r2SCAN+rVV10 run on Al5BaNiPt(100) (space group Imm2, orthorhombic), 10.3 Å film (remark: doubtful: it includes the strain energy of another functional's geometry) finished: γ_surf = 1.48 J m-2
SevenNet-0 (machine-learned potential) run on dicobalt carbide (Co2C) (space group Pnnm, orthorhombic), (110) surface plane, 6.1 Å film finished: γ_surf = 1.72 J m-2
DFT-PBEsol run on Al4CuNi2Pt(110) (space group P4mm, tetragonal), 8.2 Å film finished: γ_surf = 1.48 J m-2
DFT-PBEsol run on Al2Te3 (space group Cc), (010) surface, 12.7 Å film finished: γ_surf = 0.35 J m-2
DFT-HSE06 run on AsLiSr(010) (space group Pnma, orthorhombic), 6.7 Å film finished: γ_surf = 0.71 J m-2
DFT-PBEsol run on Ag2Al2Sr(110) (space group P4/nmm, tetragonal), 4.4 Å film finished: γ_surf = 0.96 J m-2
MEAM (force field) run on Fe2Mn5(001) (space group C2/c, monoclinic), 6.2 Å film finished: γ_surf = 1.83 J m-2
DFT-r2SCAN run on Ga6La2Ni(110) (space group Fm-3m, cubic), 9.4 Å film finished: γ_surf = 1.07 J m-2
DFT-PBEsol run on ZnAs2 (space group P43212), (001) surface, 9.7 Å film finished: γ_surf = 0.44 J m-2
PET-MAD-S 1.6 (machine-learned potential) run on Hg3STe2(010) (space group Imm2, orthorhombic), 6.7 Å film finished: γ_surf = 0.20 J m-2
DFT (LDA) run on InAl3P2As2 (space group Cm), (010) surface, 6.0 Å film (remark: doubtful: it includes the strain energy of another functional's geometry) finished: γ_surf = 0.97 J m-2
DFT-HSE06 run on CuTa2W(110) (space group P4/mmm, tetragonal), 6.9 Å film (remark: doubtful: it includes the strain energy of another functional's geometry) finished: γ_surf = 2.70 J m-2
MS-B86bl run on Ag2CaF8Ge(010) (space group Cmmm, orthorhombic), 7.6 Å film (remark: doubtful: it includes the strain energy of another functional's geometry) finished: γ_surf = 0.00 J m-2
DFT-HSE06 run on Al2Cu(010) (space group P21/m, monoclinic), 9.7 Å film (remark: doubtful: it includes the strain energy of another functional's geometry) finished: γ_surf = 0.97 J m-2
DFT (LDA) run on Al2AsB3P4(11-20) (space group R3m, rhombohedral), 6.9 Å film (remark: doubtful: it includes the strain energy of another functional's geometry) finished: γ_surf = 1.02 J m-2
WC run on CuSbTi(001) (space group I4/mmm, tetragonal), 6.7 Å film (remark: doubtful: it includes the strain energy of another functional's geometry) finished: γ_surf = 0.94 J m-2
DFT-HSE06 run on CuSiSr2(11-20) (space group R3m, rhombohedral), 10.4 Å film (remark: doubtful: it includes the strain energy of another functional's geometry) finished: γ_surf = 0.65 J m-2
vdW-DF3-opt1 run on GeRhSc2Si(010) (space group C2/m, monoclinic), 8.0 Å film (remark: doubtful: it includes the strain energy of another functional's geometry) finished: γ_surf = 2.09 J m-2
DFT-HSE06 run on C2OSc8(110) (space group C2/m, monoclinic), 11.2 Å film (remark: doubtful: it includes the strain energy of another functional's geometry) finished: γ_surf = 1.42 J m-2
DFT-PBEsol run on Ag5MgSr(100) (space group I-4m2, tetragonal), 10.8 Å film finished: γ_surf = 1.00 J m-2
DFT-r2SCAN run on Al3Ca3NiSi2(10-10) (space group P-62m, hexagonal), 11.8 Å film finished: γ_surf = 1.12 J m-2
DFT-r2SCAN run on AlAu8Pd2(100) (space group C2/m, monoclinic), 6.9 Å film finished: γ_surf = 1.28 J m-2
PET-OMat-S (machine-learned potential) run on RuTa5(110) (space group P4/mmm, tetragonal), 4.5 Å film finished: γ_surf = 2.40 J m-2
DFT-HSE06 run on MgRu6V5(001) (space group Immm, orthorhombic), 12.6 Å film (remark: doubtful: it includes the strain energy of another functional's geometry) finished: γ_surf = 2.87 J m-2
r2SCAN+D3(BJ)-ATM run on SrSnO3 (space group R-3c), (11-20) surface, 5.8 Å film finished: γ_surf = 1.33 J m-2
DFT-PBEsol run on SrPt2CuSi2 (space group P-3m1), (10-10) surface, 14.4 Å film finished: γ_surf = 1.75 J m-2
DFT-PBEsol run on zinc tungsten oxide (ZnWO4) (space group P21/c, monoclinic), (001) surface plane, 7.7 Å film finished: γ_surf = 0.95 J m-2
DFT (LDA) run on HfMn2P2(100) (space group I4/mmm, tetragonal), 5.7 Å film (remark: doubtful) finished: γ_surf = 2.92 J m-2
DFT (LDA) run on Al5Co4Ni(110) (space group P4/mmm, tetragonal), 4.0 Å film (remark: doubtful: it includes the strain energy of another functional's geometry) finished: γ_surf = 2.55 J m-2
DFT-r2SCAN run on Al9Nb2Ta(100) (space group C2/m, monoclinic), 8.6 Å film finished: γ_surf = 2.43 J m-2
MACE-MPA-0 (machine-learned potential) run on AsPd2Se(001) (space group P21/c, monoclinic), 8.5 Å film finished: γ_surf = 0.69 J m-2
r2SCAN+SOC run on AgAl3 (space group P4/nmm), (100) surface, 12.9 Å film (remark: doubtful: it includes the strain energy of another functional's geometry) finished: γ_surf = 0.98 J m-2